First-principles data

| Compound | System | Method | Remark | Result |
|---|---|---|---|---|
| B at the coincidence interface of Rh(111) with N-terminated TiN(111) | one solute atom per 1.00 nm², matched at 16:13 surface cells, rotated by 13.9°, TiN strained by -0.4% and -0.4% | DFT (r2SCAN) | not checked against measurements; an idealized interface, with no sites tried inside the TiN; the host has moments that may be an artifact | fracture-surface segregation energy of an interstitial solute relative to bulk Rh, solute on the Rh side (negative if bound) -0.33 eV |
| nitrogen impurity at the CSL Σ9 (221)[1$\bar{1}$0] symmetric tilt boundary in fcc rhodium | one solute atom per 0.87 nm² | DFT (r2SCAN) | not checked against measurements; the host has moments that may be an artifact | surface segregation energy from an interstitial site in bulk Rh, solute at its most stable site on either fracture surface (negative if bound) -2.13 eV |